First-principles data

r2SCAN gives KYS2 in R-3m a density of 3.08 g/cm³, an energy above competing phases of -210 meV/atom and a cohesive energy of 4.91 eV/atom.
r2SCAN+U gives LiV4O4F in P21/m an energy of formation of -2.31 eV per atom.
r2SCAN predicts that K₂Mn₃CuP₃ in No. 129 has a density of 3.70 g/cm³, an energy above competing phases of 38 meV/atom and a cohesive energy of 3.40 eV/atom.
r2SCAN gives KCo4Se4 in Cmmm a volume of 22.9 Å³ per atom.
PBE gives PrRe₂B₆ in No. 71 a density of 10.20 g/cm³, an energy above competing phases of 95 meV/atom and a states at Fermi level of 0.34 per eV per atom.
r2SCAN+rVV10 gives LiSrVO₄ in No. 9 a calculated band gap of 4.35 eV.
r2SCAN predicts that CuHAsO₄ in No. 7 has an energy of formation of -1.05 eV per atom.
r2SCAN gives Lu₃MnC₄ in No. 71 a density of 10.21 g/cm³, an energy above competing phases of 24 meV/atom, a cohesive energy of 6.27 eV/atom and a states at Fermi level of 0.25 per eV per atom.